Calculations on NiGe2 [Pnnm, #58] with GGA-PBEsol yield a DOS near E_F (about ±0.4 eV) of 0.386 states/eV per atom, a G_VRH of 58.17 GPa, an E_Hill of 150.8 GPa, a highest zone-center phonon frequency of the computed cell of 278.8 cm-1, a Poisson's ratio (Hill) of 0.296 and a longitudinal wave velocity of the polycrystalline aggregate of 5.181 km/s.